DFT results

At the PBEsol ΔSCF on r2SCAN+rVV10 geometries level, a C atom (in C5H5Ni; bonded to H, 2 C and Ni; one of 5 alike) of reacted NiCp2 (split into C5H5Ni (on N) and C5H5 (on Ti)) on bare TiN(100) (coverage 0.86 per nm²) (remark: not checked against measurements; other products may be lower) shows an E_B(C 1s) + Φ(adsorbate-free surface) − E_B(C 1s of C bonded to 4 H in gas-phase CH4) of -3.04 eV.
At the r2SCAN ΔSCF on r2SCAN+rVV10 geometries level, a C atom (in CO; bonded to O, and to Si and Ge of the surface) of reacted CO (inserted into a surface Ge-Si bond) on Si0.5Ge0.5(100), with OH on each dimer's Si and H on its Ge, on alternate sides of the row (coverage 0.82 per nm²) (remark: not checked against measurements; one random arrangement of the alloy; other products may be lower; less sure, as electrons probably drifted into a level that the hole pulls down) shows a C 1s core-level shift (CLS) from the line of C bound to O in gas-phase CO of -6.53 eV and a final-state relaxation contribution to the C 1s chemical shift from carbon bonded to oxygen in the free CO molecule of -5.84 eV.
According to HSE06 ΔSCF on r2SCAN+rVV10 geometries, a C atom (in C16H41N4Ta; bonded to N and 3 C) of reacted Ta(NtBu)(NEt2)3 (turned into C16H41N4Ta (with H2 from the slab, on O)) on a-Al2O3 functionalized with OH at 7.2 groups/nm² (coverage 0.45 per nm²) (remark: not checked against measurements; one small patch, and a learned potential made the glass; the surface is metastable, as it has a lower form; other products may be lower) has a core-level C 1s binding-energy shift (relative to C bonded to N and 3 C in gaseous Ta(NtBu)(NEt2)3) of -0.02 eV.
According to HSE06 ΔSCF on r2SCAN+rVV10 geometries, a C atom (in C6H14NSi; bonded to 2 H and 2 C; one of 2 alike) of the adsorbed product of the step O-H* + SiMe3(NC4H8) → O-SiMe2(NC4H8)* + CH4 on (101) surface of α-cristobalite SiO2 with a single-silanol density of 4.9 nm⁻² (coverage 0.61 per nm²) (remark: not checked against measurements; the product may have lower forms) has a core-level C 1s binding-energy shift (relative to C bonded to 2 H and 2 C in gaseous SiMe3(NC4H8)) of 0.03 eV.
At the r2SCAN ΔSCF on r2SCAN+rVV10 geometries level, a C atom (bonded to 2 O and C) of intact adsorbed acetic acid on a-HfO2 with F coverage of 6.7 nm⁻² (coverage 0.84 per nm²) (remark: not checked against measurements; one small patch, and a learned potential made the glass; the surface is metastable, as it has a lower form; at best metastable, as a reacted form is lower; a bond of the surface opens; less sure, as electrons probably drifted into a level that the hole pulls down) shows a ΔBE(C 1s) vs. C bonded to 2 O and C in AcOH(g) of -0.01 eV and a C 1s BE shift due to final-state effects (ref. C bound to 2 O and C in AcOH vapour) of -2.01 eV.
According to r2SCAN ΔSCF on r2SCAN+rVV10 geometries, a C atom (bonded to H, N and C, and to W of the surface; one of 2 alike) of intact adsorbed imidazole on bare W(110) (coverage 0.88 per nm²) (remark: not checked against measurements) has a core-level C 1s binding-energy shift (relative to C bonded to H, C and N in gaseous imidazole, a mean over 2 such atoms, after adding the adsorbate-free surface's work function) of -1.48 eV, an initial-state part of the C 1s shift (relative to C bonded to H, C and N in gaseous imidazole, a mean over 2 such atoms, after adding the adsorbate-free surface's work function) of 1.86 eV and a final-state (screening) part of the C 1s shift (relative to C bonded to H, C and N in gaseous imidazole, a mean over 2 such atoms, after adding the adsorbate-free surface's work function) of -3.34 eV.
At the PBEsol ΔSCF on r2SCAN+rVV10 geometries level, a C atom (bonded to H and 2 C; one of 2 alike) of intact adsorbed ScCp3 on uncovered (111) face of copper (coverage 1.14 per nm²) (remark: not checked against measurements; partly dissociated, with a bond stretched by over 18%) shows a core-level C 1s binding-energy shift (relative to C bonded to H, 2 C and Sc in gaseous ScCp3, after adding the adsorbate-free surface's work function) of -0.56 eV.
According to r2SCAN ΔSCF on r2SCAN+rVV10 geometries, a C atom (bonded to H, O and C, and to O of the surface) of intact adsorbed MeCHO on hydroxylated m-ZrO2(-111) at a bridging OH coverage of 4.5 nm⁻² (coverage 0.75 per nm²) (remark: not checked against measurements; a bond of the surface opens) has a core-level C 1s binding-energy shift (relative to C bonded to H, O and C in gaseous MeCHO) of -1.56 eV, an initial-state part of the C 1s shift (relative to C bonded to H, O and C in gaseous MeCHO) of 0.36 eV and a final-state (screening) part of the C 1s shift (relative to C bonded to H, O and C in gaseous MeCHO) of -1.92 eV.
At the RPBE ΔSCF on r2SCAN+rVV10 geometries level, a C atom (bonded to 3 H and Al, and to Ta of the surface) of intact adsorbed AlMe2Cl on bare cubic TaN(100), distorted (coverage 0.65 per nm²) (remark: not checked against measurements; the thin slab distorts; the surface is metastable, as it has a lower form; the slab is probably too thin, so it may be 0.4 eV off) shows a vacuum-referenced C 1s BE shift (adsorbate-free substrate's work function added) from the vapor-phase Me2AlCl value for C with bonds to 3 H and Al of -2.07 eV.
According to HSE06 ΔSCF on r2SCAN geometries, Sc on Si's site in 4H-SiC (P63mc) (4H polytype, charge -1, on the Si site with 4 C at 1.88 to 1.89 Å, atom: C with 3 Si at 1.82 to 1.83 Å and 1 Sc at 2.11 Å, 2.1 Å from the defect) (remark: such values missed their lab check) has a C 1s BE shift referenced to the same crystallographic site in the pristine host of -1.42 eV and a C 1s core-level binding energy shift relative to the average over C sites in the perfect crystal of -1.45 eV.
According to PBEsol ΔSCF on r2SCAN+rVV10 geometries, a C atom (bonded to 2 H, N and C; one of 4 alike) of intact adsorbed Hf(NEtMe)4 on Mo(110), with half a layer of O in threefold hollows (2×1) (coverage 0.55 per nm²) (remark: not checked against measurements; at best metastable, as a reacted form is lower) has a core-level C 1s binding-energy shift (relative to C bonded to 2 H, N and C in gaseous Hf(NEtMe)4, after adding the adsorbate-free surface's work function) of -0.83 eV.
According to RPBE ΔSCF on r2SCAN+rVV10 geometries, a C atom (bonded to H, 2 C and Zr; one of 5 alike) of intact adsorbed ZrCp(NMe2)3 on uncovered (111) face of aluminum (coverage 0.91 per nm²) (remark: not checked against measurements; partly dissociated, with a bond stretched by over 18%) has a core-level C 1s binding-energy shift (relative to C bonded to H, 2 C and Zr in gaseous ZrCp(NMe2)3, after adding the adsorbate-free surface's work function) of -0.75 eV.